DFT results

According to r2SCAN meta-GGA, an O atom (bonded to 2 In, 1 Ga and 1 Zn; 3.90 Å from the defect) at interstitial H (charge -1; as a hydroxyl; nearest metals In at 2.6 Å, Ga at 2.8 Å, In at 2.9 Å, Ga at 3.0 Å and In at 3.1 Å) in amorphous In-Ga-Zn-O (In:Ga:Zn = 2:3:1) (remark: such values missed their lab check; a learned potential made the glass; metals trap two of the electrons, and in HSE06 such forms are almost never as stable as charge +1; includes a lasting rearrangement of the glass) has a ¹⁷O quadrupole coupling constant (C_Q) of -3.00 MHz and a quadrupolar asymmetry of 0.81.